Simulation summary

Within r²SCAN, Ge1 Hf2 N1 (#194) is found to have a bulk elastic modulus of 181 GPa.
Within r²SCAN, ZrTa2C2 (R-3m) is found to have a bulk elastic modulus of 252 GPa.
Within r²SCAN, Er2 Fe3 Ga1 (#166) is found to have a bulk elastic modulus of 94 GPa.
Fe2 Lu1 Si2 (#139) was studied in r²SCAN, where its bulk elastic modulus equals 133 GPa.
Fe1 Ir5 (#12) was studied in r²SCAN, where its bulk elastic modulus equals 330 GPa.
Within r²SCAN, As1 Sc4 Se3 (#139) is found to have a bulk elastic modulus of 88 GPa.
Au1 Cu1 S3 (#15) was studied in r²SCAN, where its bulk elastic modulus equals 22 GPa.
Within r²SCAN, Co1 Fe1 Y1 (#74) is found to have a bulk elastic modulus of 105 GPa.
Within r²SCAN, Sr2Zn7 (R-3m) is found to have a bulk elastic modulus of 55 GPa.
Ge1 H6 Na2 O6 (#148) was studied in r²SCAN+rVV10, where its bulk elastic modulus equals 40 GPa.
BaAgBiSe3 (P21/m) was studied in r²SCAN+rVV10, where its bulk elastic modulus equals 42 GPa.
Within r²SCAN+rVV10, Co3 Ni13 (#38) is found to have a bulk elastic modulus of 229 GPa.
Within r²SCAN, SrRh4Si3 (P4/mmm) is found to have a bulk elastic modulus of 103 GPa.
Al1 Co3 Fe2 (#65) was studied in r²SCAN, where its bulk elastic modulus equals 205 GPa.
Within r²SCAN, Be1 K2 Sn1 Te4 (#121) is found to have a bulk elastic modulus of 21 GPa.
Within r²SCAN+rVV10, Pt2 Sc3 (#164) is found to have a bulk elastic modulus of 121 GPa.
O5 Sc2 Ti1 (#38) was studied in r²SCAN, where its bulk elastic modulus equals 171 GPa.
Within r²SCAN+rVV10, Ag2 Cs1 Nb1 Se4 (#40) is found to have a bulk elastic modulus of 20 GPa.
γ-Li3PS4 was studied in r²SCAN+rVV10, where its bulk elastic modulus equals 35 GPa.
Ag1 In1 S1 Te1 (#24) was studied in r²SCAN, where its bulk elastic modulus equals 46 GPa.
Within r²SCAN, O6 Sn2 Th1 (#12) is found to have a bulk elastic modulus of 148 GPa.
Mg4Te3S (Pmm2) was studied in r²SCAN, where its bulk elastic modulus equals 41 GPa.
AlB2-type CaGa2 (P6/mmm) was studied in r²SCAN, where its bulk elastic modulus equals 50 GPa.
Within r²SCAN, P2 Sc3 (#62) is found to have a bulk elastic modulus of 100 GPa.
Mn6 Sc1 Si6 (#191) was studied in r²SCAN, where its bulk elastic modulus equals 164 GPa.
Mn3 Nb1 Ti3 (#187) was studied in r²SCAN, where its bulk elastic modulus equals 103 GPa.
Al2 La1 Si2 (#164) was studied in r²SCAN, where its bulk elastic modulus equals 77 GPa.
Within PBEsol, La10 O3 Sn4 (#139) is found to have a bulk elastic modulus of 71 GPa.
LiCrTiO4 (Imma) was studied in r²SCAN+U, where its bulk elastic modulus equals 138 GPa.
N2 O1 S3 (#19) was studied in r²SCAN+rVV10, where its bulk elastic modulus equals 10 GPa.
Within r²SCAN, Cs2 Ge1 Li2 O4 (#2) is found to have a bulk elastic modulus of 40 GPa.
K2 O3 Pb2 (#199) was studied in r²SCAN+rVV10, where its bulk elastic modulus equals 28 GPa.